| Compound | Symmetry | System | Method | Remark | Result |
|---|---|---|---|---|---|
| wurtzite-structure GaN containing 2.08 at.% lithium and 4.17 at.% titanium relative to total cations | - | σ = 0, Ga45Ti2LiN48 SQS (one configuration), lowest path found for P reversal of 48 f.u., no constraint on the path | HSE06 on r²SCAN+rVV10 geometries | - | calculated band gap (at the transition state) 2.94 eV |
| alpha-quartz SiO2 | P3221 | C on Si's site next to a vacancy of O, net spin 0 μB at charge 0 and 1 μB at charge -1, in a metastable form at charge 0 | hybrid DFT (HSE06) | it has rearranged away from the named sites | mass-weighted displacement ΔQ between the charge states (0/-1) 3.04 amu^½ Å; largest displacement of an atom between the charge states (0/-1) 0.32 Å |
| near-interface H_i at the In0.5Ga0.5As(110)/Al2O3 interface | - | 0.1 Å into the In0.5Ga0.5As from interface 2, the lower (110) face of In0.5Ga0.5As against Al2O3, bonded to 1 As at charge +1, bonded to 1 Ga at charge -1 | hybrid DFT (HSE06) | one site in one model; one charge is only metastable; its depth differs with its charge; this method missed its lab check; includes rebonding | mass-weighted displacement ΔQ between the charge states (+1/-1) 10.6 amu^½ Å |
| transition structure for formation of WBr4I and SiH2BrI via gas-phase ligand exchange of WBr5 with SiH2I2 | - | on the doublet potential energy surface | ωB97X-D3(BJ) | - | W-Br distance (breaking bond) 2.64 Å; W-Br Mayer bond order (breaking bond) 0.57; Si-I distance (breaking bond) 2.73 Å; Si-I Mayer bond order (breaking bond) 0.63; W-I distance (forming bond) 2.75 Å; W-I Mayer bond order (forming bond) 0.75 |
| third transition state in the aqueous oxidation of the Si-H bond of SiH(OH)2-H by peracetic acid | - | 3 further explicit waters, etchant at 1 mol/L, multistep oxidation; at this point: H-O forms, Si-H breaks and O-O breaks | B3LYP-D4/C-PCM | - | Si-H distance (bond to the leaving group) 1.586 Å; magnitude of the imaginary frequency 571 cm-1 |
| wurtzite GaN | P63mc, #186 | substitutional cadmium on the gallium site complexed with substitutional iron on the gallium site, charge -1, spin 5/2, about Cs symmetry, nucleus: Ga with 4 N at 1.90 to 1.95 Å, 3.24 Å from the atom with the most spin, mean of 2 alike | DD-PBE0 on HSE06 geometries | - | quadrupole coupling eQVzz/h of ⁶⁹Ga -11.6 MHz; net spin on the atom (in its Voronoi cell) 0.009 electrons |
| bare monoclinic HfO2(-111) | - | Si atom (in C3H9Si; bonded to 3 C, and to O of the surface) of reacted SiMe3F (split into C3H9Si (on O) and F (on Hf)), coverage 0.76 per nm² | PBEsol ΔSCF on r²SCAN+rVV10 geometries | not checked against measurements; other products may be lower | core-level Si 2p3/2 binding-energy shift (relative to Si bonded to F and 3 C in gaseous SiMe3F) -0.98 eV |
| the reaction TiCpCl3* → TiCl3* + (Cp)* on Al-terminated Al3Ti(110) precovered with 2.9 CH3CH(CH2)CH3 per nm² | - | 1.4 nm² cell | rev-vdW-DF2 | the barrier may be too high, as the path starts above the reactants' lowest state; the layer rearranges into a higher form than its reference, and a lower one may exist; the search may have missed a lower arrangement of the layer | Ti-C distance in the transition state (breaking bond) 2.96 Å; magnitude of the transition state's imaginary frequency (rigid slab) 51 cm-1; zero-point correction to the forward barrier -0.07 eV |